Calculated properties

breaking of the Si-O bond in a cluster model of SiO₂, Si(OH)₂F-OSiH₃, on reaction with H₃PO₄ in the aqueous phase, with 1 more explicit water and 1 M etchant, adduct-forming associative path by ωB97M-V/SMD//B3LYP-D4 (remark: this method missed its lab check) → electronic energy of the product complex relative to the isolated reactants -34.4 kJ mol⁻¹
breaking of the Si-Si bond by HF in aqueous solution (SiGe modeled as the cluster Si(OH)₃-Si(GeH₃)₃), 3 added explicit waters, c(etchant) = 1 mol/L, along the associative path by ωB97M-V/SMD//B3LYP-D4 (remark: this method missed its lab check) → electronic energy of the product complex relative to the isolated reactants -161.0 kJ mol⁻¹
Si-C cleavage by HF₂⁻(aq) in SiF₃-CH₂CH₂SiH₃ (cluster model for SiC or SiCO), 3 added explicit waters, c(etchant) = 1 mol/L, along the associative path by ωB97M-V/SMD//B3LYP-D4 (remark: this method missed its lab check) → electronic energy of the product complex relative to the isolated reactants -164.9 kJ mol⁻¹
the aqueous cleavage of the Si-Ge bond of Si(OH)3-Ge(GeH3)3 (a cluster model of SiGe) by F⁻, 3 further explicit waters, etchant at 1 mol/L, associative path by ωB97M-V/SMD//B3LYP-D4 (remark: this method missed its lab check) → electronic energy of the product complex relative to the isolated reactants -130.3 kJ mol⁻¹